Q: What does a mean-field microkinetic model on r2SCAN+rVV10//rev-vdW-DF2 (worse than guessing on published processes) give for thermal ALD of MoSi2 on Mo/Si-terminated tetragonal MoSi2(110) from Mo(N(CH3)2)4, then SiH2I2 (doses: 10 Pa for 2 s then 100 Pa for 10 s, with 5 s purges) (remark: this model missed its lab check; growth from the precursor alone may be false; the model has no sink for the precursor's carbon, so any that stays limits growth; some by-products' volatility is assumed; saturation is unsure, as dense layers rebuild the surface; no growth of MoSi2, with solid SiC favoured; that may be false, as this functional puts deposition too far uphill)?
A: The net Mo growth per cycle (100 °C) is 0.00 atoms/nm² and the net Si growth per cycle (100 °C) is 0.00 atoms/nm².

Q: What does a mean-field microkinetic model on r2SCAN+rVV10//rev-vdW-DF2 (worse than guessing on published processes) give for thermal ALD of Mo on Mo(110) from Mo((CH3)3CN)2Cl2, then SiH4 (doses: 10 Pa for 2 s then 100 Pa for 10 s, with 5 s purges) (remark: this model missed its lab check; the model has no sink for the precursor's carbon, so any that stays limits growth; no growth of Mo, with solid Si favoured; that may be false, as this functional puts deposition too far uphill)?
A: The net Mo growth per cycle (100 °C) is 0.00 atoms/nm², the net Mo growth per cycle (200 °C) is 0.00 atoms/nm², the net Mo growth per cycle (300 °C) is 0.00 atoms/nm² and the net Mo growth per cycle (400 °C) is 0.00 atoms/nm².

Q: What does a mean-field microkinetic model on RPBE//rev-vdW-DF2 (worse than guessing on published processes) give for thermal ALD of Mo5Si3 on Si-terminated Mo5Si3(110) from Mo(C6H6)2, then SiH3N(CH3)2 (doses: 10 Pa for 2 s then 100 Pa for 10 s, with 5 s purges) (remark: this model missed its lab check; the model has no sink for the precursor's carbon, so any that stays limits growth; no growth of Mo5Si3; that may be false, as this functional puts deposition too far uphill)?
A: The net Mo growth per cycle (100 °C) is 0.00 atoms/nm², the net Si growth per cycle (100 °C) is 0.00 atoms/nm², the net Mo growth per cycle (200 °C) is 0.00 atoms/nm², the net Si growth per cycle (200 °C) is 0.00 atoms/nm², the net Mo growth per cycle (300 °C) is 0.00 atoms/nm² and the net Si growth per cycle (300 °C) is 0.00 atoms/nm².